First-principles data

RaCuSF (space group P4/nmm) by r²SCAN+rVV10 -> net magnetic moment μ 0.00 μB per atom
sodium metasilicate (space group No. 9) by HSE06 -> computed energy gap 5.77 eV
BiTeTh (space group No. 129) by optB86b-vdW -> theoretical density 10.15 g/cm^3, signed distance to the hull of all other phases (positive above) -31 meV per atom, density of states at the Fermi level 0.52 per eV per atom
CsLiPbS2 (space group No. 119) by r²SCAN, of the electrons alone -> RI 2.246, Δn 0.424